Calculated properties

crystal; symmetry; system; theory; remark; result
amorphous oxide with a metal composition of In:Ga:Zn = 3:2:1; -; "Zn atom (bonded to 5 O; 2.28 Å from the defect) at an O vacancy (charge +2; the missing O was bonded to 1 In, 1 Ga and 2 Zn; nearest metals Ga at 2.3 Å, Zn at 2.3 Å, Zn at 2.5 Å, In at 2.6 Å and Zn at 3.1 Å)"; LAK on r2SCAN geometries; "such values missed their lab check; a learned potential made the glass"; quadrupole coupling C_Q of ⁶⁷Zn 21.6 MHz
amorphous In-Zn mixed oxide with a molar In-to-Zn ratio of 2:1; -; "In atom (bonded to 6 O; 2.03 Å from the defect) at an O vacancy (charge +2; the missing O was bonded to 3 In and 1 Zn; nearest metals In at 2.0 Å, Zn at 2.4 Å, In at 2.5 Å, In at 2.6 Å and Zn at 3.2 Å)"; HSE06 on r2SCAN geometries; "such values missed their lab check, which had only other elements; a learned potential made the glass"; quadrupole coupling C_Q of ¹¹⁵In -114 MHz
1T-HfS2 monolayer, free-standing, with adjacent upper-face and lower-face S vacancies at minimum separation and one Hf atom; -; -; RPBE on r2SCAN+rVV10 geometries; "not checked against measurements; a trap on the path costs more to leave; assumes that the spin changes freely"; barrier to pass through the sheet from where it lands 1.59 eV
α-aluminum(III) oxide; R-3c; molybdenum interstitial, spin-polarized, total moment 1 μB at charge state -1 and 0 μB at charge state -2; DFT-HSE06; one charge is never the lowest (negative U); "mass-weighted displacement ΔQ between the charge states (-1/-2) 1.23 amu^½ Å; largest displacement of an atom between the charge states (-1/-2) 0.08 Å"
transition state for the gas-phase silylation reaction SiF4 + SiH2Cl2 → SiHCl2SiF3 + HF; -; via the spin-singlet route; ωB97X-D3(BJ); -; "Si-F distance (breaking bond) 1.87 Å; Si-F Mayer bond order (breaking bond) 0.61; H-Si distance (breaking bond) 1.86 Å; H-Si Mayer bond order (breaking bond) 0.31; Si-Si distance (forming bond) 2.56 Å; Si-Si Mayer bond order (forming bond) 0.59"
clean TiN(100); -; "S atom (in OS; bonded to O, and to Ti of the surface) of reacted SOCl2 (split into OS (on Ti) and 2 × Cl (on Ti)), 0.86 nm⁻² coverage"; r2SCAN on r2SCAN+rVV10 geometries; other products may be lower; "Bader charge of S (ground state) 0.19 e; Bader charge of S (with the core hole, counting its charge) 0.18 e; adsorbate's gain of Bader electrons with the core hole (which overstates the charge transfer) 0.80"
gaseous Mn(OH)(Me-amd)⁺; -; quintet, cation of: (N,N'-dimethylacetamidinato)(hydroxo)manganese; r2SCAN-D4//ωB97X-D3(BJ); -; electronic energy of the septet relative to the quintet 0.66 eV
elementary step HCOOH* ⟶ CHOH* + O* on a Ru(10-15) surface precovered with trimethylenemethane, C(CH2)3, at 2.2 nm⁻²; -; 1.35 nm² cell, tmm: trimethylenemethane; rev-vdW-DF2; "the layer has a lower arrangement that the search missed; counts from the reactant's rearranged layer; the search may have missed a lower arrangement of the layer"; "O-C distance in the transition state (breaking bond) 1.92 Å; magnitude of the transition state's imaginary frequency (rigid slab) 391 cm-1; net Bader charge on the adsorbate in the transition state -0.79 e; zero-point correction to the forward barrier -0.03 eV"
SiH(CH3)3 + CH3 → SiH(CH2)(CH3)2 + CH4 (abstraction, gas phase); -; -; transition-state theory with Eckart tunneling on ωB97M-V//ωB97X-D3(BJ); -; "log10 of the reaction probability per collision (100 °C, high-pressure limit) -9.6; log10 of the reaction probability per collision (200 °C, high-pressure limit) -8.5; log10 of the reaction probability per collision (300 °C, high-pressure limit) -7.7; log10 of the reaction probability per collision (400 °C, high-pressure limit) -7.1"
monoclinic zirconium(IV) oxide; P2_1/c; pair made of a titanium atom occupying a zirconium lattice site and a fluorine atom occupying an oxygen lattice site, charge 0, spin 1/2, on the O site with 3 Zr at a mean 2.09 Å, about C1 symmetry, nucleus: Zr with 7 O at 2.06 to 2.29 Å, 3.38 Å from the atom with the most spin; DFT-HSE06; not checked against measurements; "quadrupole coupling eQVzz/h of ⁹¹Zr -21.0 MHz; field-gradient asymmetry η 0.38"
α-cristobalite SiO2(101) with 4.9 F per nm²; -; ligand transfer F* + SnCl2 → Cl* + SnFCl, which hands Cl to a top Si atom (originally bonded to 3 O and 1 F), 1.63 nm² cell; RPBE//r2SCAN+rVV10; not checked against measurements; "adsorption energy before reaction (negative if bound) 0.16 eV; reaction energy (from the separated reactants to the separated products) 0.75 eV; reaction energy (from the separated reactants to the adsorbed products, before desorption) 0.88 eV; desorption energy of the gaseous product -0.13 eV"
Ni3Al; Pm-3m; L12 structure, in shear on (111) along [-1-12], other stresses relaxed; RPBE; "not checked against measurements; in PBEsol an instability sets in before the peak"; engineering shear strain at the peak stress 28 %
Ge4Se3S; P-1; tin atom occupying a sulfur lattice site, alloy with ordered site occupancies; r2SCAN+rVV10; a lower state may be missing; "unpaired electrons (charge -1) 1; unpaired electrons (charge -2) 0.0; local moment on the Sn atom (charge -1, in its PAW sphere) 0.18 μB"
Y substituting for Mo adjacent to V_Te in free-standing monolayer 2H-MoTe2; -; -; DFT-HSE06; such sites, shapes and spins missed their lab check; "distance from the Y atom to its nearest neighbour, Te (charge +1) 2.94 Å; Bader charge of the Y atom (charge +1) 1.69 e; distance from the Y atom to its nearest neighbour, Te (charge 0) 2.95 Å; Bader charge of the Y atom (charge 0) 1.68 e; distance from the Y atom to its nearest neighbour, Te (charge -1) 2.94 Å; Bader charge of the Y atom (charge -1) 1.67 e"
gaseous AlMe2(iPr-amd); -; name: (N,N'-diisopropylacetamidinato)dimethylaluminium; G0W0@ωB97X-D3(BJ)//ωB97X-D3(BJ); not checked against measurements; "binding energy of occupied level 2 (counted from the highest, with levels of like energy grouped) 9.1 eV; binding energy of occupied level 3 (counted from the highest, with levels of like energy grouped) 9.8 eV; binding energy of occupied level 4 (counted from the highest, with levels of like energy grouped) 11.1 eV; binding energy of occupied level 5 (counted from the highest, with levels of like energy grouped) 11.6 eV; binding energy of occupied level 6 (counted from the highest, with levels of like energy grouped) 12.2 eV; binding energy of occupied level 7 (counted from the highest, with levels of like energy grouped) 12.4 eV"
GaAs (gallium monoarsenide); -; pair made of the hydrogen interstitial and a gallium vacancy, spin-polarized, total moment 1 μB at charge state -1 and 0 μB at charge state -2; DFT-HSE06; -; "transition level above valence band (-1/-2) 0.45 eV; transition level below conduction band (-1/-2) 0.90 eV"
oxygen vacancy with an added hydrogen atom near the interface of SiO2 deposited on the polar faces of GaN; -; Ga-face (0001) GaN/a-SiO2 interface 1, 2.5 Å into the SiO2; DFT-HSE06; "one site in one model; a metastable level; the passivant doesn't stay bonded at the defect; this method missed its lab check"; "transition level above valence band of GaN (+2/+1) 0.31 eV; transition level above valence band of GaN (+1/0) 3.19 eV; transition level above valence band of GaN (0/-1) 2.05 eV"
amorphous In-Zn mixed oxide with a molar In-to-Zn ratio of 1:1; -; "O atom (bonded to 3 In and 1 Zn; 3.72 Å from the defect) at interstitial H (charge -1; as H on metal; nearest metals Zn at 1.7 Å, Zn at 1.7 Å, Zn at 2.1 Å, In at 3.4 Å and Zn at 3.5 Å)"; DFT-r2SCAN; "not checked against measurements; a learned potential made the glass; usually not the lowest form at this charge; includes a lasting rearrangement of the glass; without the cell's charged background, about 0.2 eV higher per unit of positive charge; with the core hole its sign may differ"; "initial-state O 1s binding-energy shift (relative to its element's mean in the defect-free film) -0.31 eV; initial-state O 1s binding-energy shift (relative to the same atom without the defect) 0.06 eV"
otherwise pristine Si(001)-2×1 surface except for one Ge atom located just underneath the site; -; "reaction GeH3* → GeH2* + H* (decomposition of an adsorbed fragment; the group's H moves to a surface Si atom that is two bonds from its site) at the two atoms of one dimer (Si-GeH3 and Si-H), 2.36 nm² surface cell"; transition-state theory on rev-vdW-DF2//r2SCAN+rVV10; "r2SCAN+rVV10 missed its lab check on barriers; a lower path may exist; may be too high, as neighbouring dimers tilt alike at a saddle"; "log10 of the rate constant of crossing the barrier in s⁻¹ (400 °C) 7.2; log10 of the rate constant of crossing the barrier in s⁻¹ (600 °C) 8.3; log10 of the rate constant of crossing the barrier in s⁻¹ (800 °C) 9.0; log10 of the rate constant of crossing the barrier in s⁻¹ (1000 °C) 9.5"
(Mg,Ta)-codoped Hf0.5Zr0.5O2 in the non-polar Pbcn phase, with Mg on 6.25% and Ta on 12.5% of cation sites; -; stress-free, Hf13Zr13Ta4Mg2O64 SQS supercell, one configuration; HSE06 on r2SCAN+rVV10 geometries; not checked against measurements; energy relative to the polar Pca21 phase -7.1 meV per formula unit
single Ir adatom on bare C54-TiSi2(001); -; -; RPBE; "the same calculation in r2SCAN+rVV10 missed its lab check on barriers; the adatom is metastable, as it's lower once it enters or rearranges the surface; it may sink or react before it hops; the thin slab distorts; the surface is metastable, as it has a lower form"; hopping diffusion barrier in the easiest direction 0.588 eV
AlN (aluminium nitride); -; pair made of a hafnium atom occupying an aluminum lattice site and a calcium atom occupying an aluminum lattice site, most stable configuration of each charge state; DFT-r2SCAN; not checked against measurements; "transition level above valence band (0/-1) 4.72 eV; pressure coefficient of the transition level's height above the valence band (0/-1) 12 meV/GPa; pressure coefficient of the transition level's depth below the conduction band (0/-1) 30 meV/GPa"
(Mg, Nb) co-doped monoclinic HfO2 (P21/c) with 3.12% Mg and 6.25% Nb on the cation sites; -; stress-free, Hf29Nb2MgO64 SQS supercell, one configuration; DFT (LDA); -; "mean static permittivity (at fixed strain) 18.3; lowest principal static permittivity (at fixed strain) 14.8; middle principal static permittivity (at fixed strain) 19.1; highest principal static permittivity (at fixed strain) 21.1"
amorphous Ga-Zn oxide (Ga:Zn = 5:1); -; O atom (bonded to 2 Ga and 1 Zn at 1.85 to 2.06 Å), defect-free, quenched sample 5; HSE06 on r2SCAN geometries; "such values missed their lab check; a learned potential made the glass"; quadrupole coupling C_Q of ¹⁷O 6.09 MHz
HfZrO4 (hafnium zirconate); Pc; zinc atom occupying a hafnium lattice site, spin-polarized, total moment 1 μB at charge state -1 and 0 μB at charge state -2; DFT-HSE06; "one charge is never the lowest (negative U); such energies were too low in their lab check"; vertical emission energy if radiative (electron capture at charge -1) 3.20 eV
gas-phase Nb(N(CH3)2)5 + HCOOH → Nb(N(CH3)2)4(HCOO) + HN(CH3)2; -; -; r2SCAN-D4//ωB97X-D3(BJ); the same calculation in ωB97M-V missed its lab check on transition metals' reaction enthalpies; reaction enthalpy at 298 K -102.2 kJ/mol
H_i in a-Sn-Zn-O (Sn:Zn = 1:1); -; charge -1, H coordinated to Sn at 1.72 Å, nearest-neighbour O of H at 2.47 Å; DFT-r2SCAN; "a learned potential made the glass; this method's wavenumbers just missed their lab check"; "highest harmonic wavenumber of H 1834 cm-1; Bader charge of H -0.33 e"
substrate-free TiO2 film (tetragonal rutile, P42/mnm) with (100) orientation and 6 layers of cations; -; 2×2 cell, 3 O replaced by 2 N, done 1 times on each face per 54 Å²; one-shot HSE06 on r2SCAN+rVV10 orbitals and geometries; "not checked against measurements; one-shot gaps come out too wide in this compound; the k-mesh can miss a band edge"; "electron affinity (face with the higher vacuum level) 4.21 eV; electron affinity (face with the lower vacuum level) 4.17 eV; theoretical band gap (counting any surface states) 3.6 eV"
ZnO (zinc monoxide); P6_3mc; Zn-site Cu at a c-type TSD, Burgers vector b = [0001], ξ ∥ [0001], most stable core structure found, defect spacing of 10.4 Å along the dislocation line; DFT-r2SCAN; -; "distance from Cu to its nearest atom (at the core, charge 0) 1.94 Å; Löwdin charge of Cu (at the core, charge 0) 1.11 e; Hirshfeld moment of Cu (at the core, charge 0) 0.59 μB; distance of its best site from the core's centre (charge 0) 1.6 Å; excess Voronoi volume of its best site in the clean core (charge 0) 3.2 %"
diamond (carbon); -; pair made of magnesium at a substitutional site and beryllium at a substitutional site, charge -1, spin 1/2, about Cs symmetry, nucleus: C with 3 C at 1.49 to 1.50 Å and 1 Mg at 2.01 Å, with the most spin; DD-PBE0 on HSE06 geometries; -; "isotropic ¹³C hyperfine coupling a 114 MHz; axial ¹³C hyperfine coupling b (A∥ = a + 2b) 53.3 MHz; net spin on the atom (in its Voronoi cell) 0.453 electrons"
Cu (copper); Fm-3m; foreign Pd atom on the (100) crystal face, one terrace-adsorbed Pd atom per 7.6 Å of ledge, on an unreconstructed vicinal (9 -1 1) face with ledges along [011] and terraces 11.4 Å across; DFT-PBEsol; -; "height above the unrelaxed terrace 1.63 Å; shortest Pd-Cu distance 2.46 Å"
polar orthorhombic HfO2 (space group Pca2_1) with 12.5% of the cations replaced by Al and 6.25% by Mo; -; zero stress, single Hf26Al4Mo2O64 SQS, homogeneous polarization switching via Pbcm, O ions crossing the cation planes; DFT-r2SCAN; not checked against measurements; "switching barrier 193.4 meV per formula unit; energy of the reversed state relative to the start, with the dopants left in place 5.3 meV per formula unit; spontaneous polarization (half the charge switched along c) 85.1 μC/cm²"